Computed values

crystal; symmetry; case; theory; remark; surface energy [J/m2]
B2 HfN (2 2 1); -; same facet, different termination; r2SCAN; perhaps lowered by a distortion; 0.09
RuRe₂O₆ (1 1 3); P4₂/mnm, no. 136; -; r2SCAN; -; 1.48
Co₂Rh (0 1 1); Pnma, no. 62; -; PBEsol; -; 2.79
Mn₂FeBe (1 0 0); Imm2, no. 44; -; r2SCAN; -; 1.87
Lu₅Cu₃O₁₂ (1 1 0); I2₁3, no. 199; -; r2SCAN+U; may be polar; 1.04
Th3IrO4H4; P4/mmm; (001) surface; r2SCAN+rVV10; -; 1.42
Be3B14; R3m; (10-14) surface; r2SCAN; -; 1.60
Y₃FeNi (1 0 1̄); C2/m, no. 12; non-spin-polarized; LDA; -; 1.04
Nb4V3Mn11; P-3m1; (11-21) surface; r2SCAN; -; 2.18
Co₃Zn₃C (1 1 1); Fd3̄m, no. 227; non-spin-polarized; PBEsol; -; 1.15
Pr5GdO8; P3m1; (11-20) surface; r2SCAN; -; 1.16
ScCoPdIn (0 0 1); P4/nmm, no. 129; -; r2SCAN+rVV10; -; 1.83
Nb₄BeSi (3 1 0); P4/mcc, no. 124; -; r2SCAN; -; 2.84
Sr2TiVN4; P4mm; (114) surface; r2SCAN; may be polar; 1.19
ScSiO₂N (0 1 3); Pna2₁, no. 33; -; r2SCAN; -; 1.00
CaC₂ (1 2 1̄); P1̄, no. 2; -; r2SCAN; -; 0.63
BaCdO₂ (0 0 1); P4/mmm, no. 123; -; r2SCAN; perhaps lowered by a distortion; 0.71
NdCoSi (1 0 1); I4₁md, no. 109; -; r2SCAN; -; 1.43
Fe13Si2; P-1; (110) surface; r2SCAN; -; 2.47
Li₅BeMn₂N₃S (0 1 0); Pc, no. 7; -; r2SCAN; -; 0.91
ZrNbMn4; R3m; (01-15) surface; r2SCAN+rVV10; -; 2.43
TiMoAl6; P4/mmm; (112) surface; r2SCAN; -; 1.60
W₂Al₄Si (3 1 2̄); C2/m, no. 12; -; r2SCAN; -; 1.99
V₄MnCo₃ (3 2 1); Im3̄m, no. 229; -; r2SCAN; -; 2.97
orthorhombic LiGaS₂ (1 1 0); -; -; r2SCAN; may be polar; 0.62
MoCo (0 0 1); Cmme, no. 67; -; r2SCAN; -; 2.37
MnRu₂Al₃ (112̄0); P3̄m1, no. 164; -; r2SCAN; -; 2.15
CaAc₂AgAs₃ (0001); R3m, no. 160; -; r2SCAN+rVV10; may be polar; 0.88
CdI2Cl3; P-1; (01-1) surface; r2SCAN+rVV10; may be polar; 0.21
YCo (1 0 3); I4₁/amd, no. 141; -; r2SCAN; -; 1.48
CrIr₂MoO₁₀ (1 0 0); P1, no. 1; -; r2SCAN; -; 0.90
Fe₆CoPt₂ (1 0 9); I4/mmm, no. 139; -; r2SCAN; -; 2.09